When diffusion of interstitial bromine in Co [Fm-3m] (ferromagnetic, on the way Br takes a site of Co and pushes that atom out, at the highest saddle for diffusion in three dimensions, Br next to 12 Co, host Co displaced off the lattice sites) is calculated with RPBE, the lowest of the three local vibrational mode energies of Br (host atoms fixed) is 13 meV, the second-lowest of the three local vibrational mode energies of Br (host atoms fixed) is 15 meV and the vibrational quantum hν of Br in a rigid host (stiffest of three modes) is 20 meV.